Crystal, Symmetry, System, Method, Work function [eV]
BaAl4, "I4/mmm, no. 139", (112) slab, PBEsol, 3.64
B2 HfRu, Pm-3m, (211) surface, r2SCAN, 3.47
MoSi2-type Hf2Cu, I4/mmm, (105) surface, r2SCAN, 3.91
MoPd, Pmma, (001) surface, r2SCAN, 4.91